First-principles data

With CCSD(T)//ωB97X-D3(BJ), we obtain for the gas-phase ion-pair formation e⁻ + Hdmpd → CH3C(CH)CH3⁺ (rearranged) + CH3CCH2⁻ + e⁻ (parent molecule: 2,4-dimethyl-1,3-pentadiene) (remark: not checked against measurements) a thermodynamic energy threshold E_thr at 0 K of 11.25 eV.
With CCSD(T)//ωB97X-D3(BJ), we obtain for the process GeCl2(C2H4)(g) + e⁻ → GeCl(C2H4)(g) + Cl⁺(g) + 2e⁻ (remark: not checked against measurements) a thermodynamic energy threshold E_thr at 0 K of 16.55 eV.
Calculations on the gas-phase dissociative electron attachment e⁻ + InMe(CF3) → In(CF3)⁻ + CH3 with B2GP-PLYP-D3(BJ)//ωB97X-D3(BJ) (remark: not checked against measurements) yield a thermodynamic energy threshold E_thr at 0 K of 0.11 eV.
With CCSD(T)//ωB97X-D3(BJ), we obtain for the gas-phase dissociative electron attachment e⁻ + InMe(NEtMe) → In(NEtMe)⁻ + CH3 (remark: not checked against measurements) a thermodynamic energy threshold E_thr at 0 K of 0.62 eV.